First-principles data

compound, space group, system, theory, remark, result, experimental value
NbSeS, P3m1, superlattice period 2 + 2, r²SCAN+D3(BJ), -, density of states within about 0.4 eV of the Fermi level 0.529 states/eV per atom, -
ZrTiMn4, F-43m, -, LDA (VWN), -, density of states within about 0.4 eV of the Fermi level 1.349 states/eV per atom; spin polarisation near the Fermi level 13.35 %; largest spin moment on one atom 0.518 μB, -
ZnAsP, R3m, -, SCAN+rVV10, -, density of states within about 0.4 eV of the Fermi level 0.303 states/eV per atom, -
AlGaSnBi2, P4/nmm, superlattice period 1 + 1, r2SCAN, doubtful: this method may have relaxed the cell to another structure than the given one, density of states within about 0.4 eV of the Fermi level 0.423 states/eV per atom, -
LaZnGa2Ge, I4mm, -, r2SCAN, -, density of states within about 0.4 eV of the Fermi level 0.328 states/eV per atom, -
La2Lu2Ge2O, I4/mmm, -, HSE12s, -, density of states within about 0.4 eV of the Fermi level 0.618 states/eV per atom, -
La2CoNi, P-3m1, superlattice period 3 + 3, WC, -, density of states within about 0.4 eV of the Fermi level 0.955 states/eV per atom, -
MnAl2Ge, P63/mmc, -, PBEsol+SOC, -, density of states within about 0.4 eV of the Fermi level 0.538 states/eV per atom, -
VWB2, Imm2, -, rev-vdW-DF2, -, density of states within about 0.4 eV of the Fermi level 0.512 states/eV per atom, -
CrHfN2, I41/amd, -, GAM, -, density of states within about 0.4 eV of the Fermi level 0.281 states/eV per atom; spin polarisation near the Fermi level 18.43 %; largest spin moment on one atom 2.975 μB, -
HfZrGe4, Amm2, 1 + 1 superlattice, r2SCAN, -, density of states within about 0.4 eV of the Fermi level 0.279 states/eV per atom, -
Cr2Rh, Fd-3m, -, PBEsol, -, density of states within about 0.4 eV of the Fermi level 0.893 states/eV per atom, -
LaNi, P63/mmc, -, WC, -, density of states within about 0.4 eV of the Fermi level 0.963 states/eV per atom, -
MoWCo8Pt2, Pmn21, superlattice period 2 + 2, r²SCAN+rVV10, doubtful, density of states within about 0.4 eV of the Fermi level 0.927 states/eV per atom; spin polarisation near the Fermi level -47.68 %; largest spin moment on one atom 1.881 μB, -
V6PdPt, Pm-3, superlattice period 1 + 1, HSE12, -, density of states within about 0.4 eV of the Fermi level 0.717 states/eV per atom, -
YbPt2As2, Fmmm, -, PBEsol, "doubtful: the average over energy may be far from the value at the Fermi level itself, and can even change the other way", density of states within about 0.4 eV of the Fermi level 2.172 states/eV per atom, -
BaIrS2, Cmcm, -, HSE12+SOC, -, density of states within about 0.4 eV of the Fermi level 0.320 states/eV per atom, -
AgAuIn4, P4/mbm, superlattice period 2 + 2, r2SCAN, doubtful, density of states within about 0.4 eV of the Fermi level 0.326 states/eV per atom, -
NbMo2, P-3m1, -, HSE06, -, density of states within about 0.4 eV of the Fermi level 0.443 states/eV per atom, -
Zr8Cu2AsP, P4/m, 2 + 2 superlattice, LDA, -, density of states within about 0.4 eV of the Fermi level 0.935 states/eV per atom, -
Rh2AlIn, Fm-3m, superlattice period 1 + 1, LDA, -, density of states within about 0.4 eV of the Fermi level 0.452 states/eV per atom, -
HfTaSi, Pnma, -, r2SCAN, -, density of states within about 0.4 eV of the Fermi level 0.499 states/eV per atom, -
Sr2AgPdAu8, P-6m2, 1 + 1 superlattice, HSE06, doubtful, density of states within about 0.4 eV of the Fermi level 0.280 states/eV per atom, -
FeB-type TiSi, -, -, HSE06, -, density of states within about 0.4 eV of the Fermi level 0.253 states/eV per atom, -
Hf2InC, R-3m, -, HSE06, -, density of states within about 0.4 eV of the Fermi level 0.200 states/eV per atom, -
Mg2LaSmCu4, P-3m1, superlattice period 2 + 2, HSE06, -, density of states within about 0.4 eV of the Fermi level 0.580 states/eV per atom; spin polarisation near the Fermi level 19.00 %; largest spin moment on one atom 5.720 μB, -
YCu3AsP, P-3m1, superlattice period 2 + 2, r2SCAN, -, density of states within about 0.4 eV of the Fermi level 0.092 states/eV per atom, -
Zr4CuZnGa2, R-3m, -, LDA, -, density of states within about 0.4 eV of the Fermi level 0.725 states/eV per atom, -
Ta2WTi, P4/mmm, -, r2SCAN, -, density of states within about 0.4 eV of the Fermi level 1.268 states/eV per atom, -
delta-AuSn, P63/mmc, -, PBEsol, -, density of states within about 0.4 eV of the Fermi level 0.337 states/eV per atom; shear modulus (Hill average) 23.29 GPa; Young's modulus (Hill average) 64.33 GPa; elastic constant C11 111.0 GPa; elastic constant C12 82.93 GPa; elastic constant C13 65.77 GPa, "Young's modulus 71 GPa (δ, bulk specimen, resonance)"
HfGe, Pnma, -, vdW-DF3-opt1, -, density of states within about 0.4 eV of the Fermi level 0.298 states/eV per atom, -
Sc2Zr3Ti3P4, Pmm2, superlattice period 1 + 1, HSE06, -, density of states within about 0.4 eV of the Fermi level 0.552 states/eV per atom, -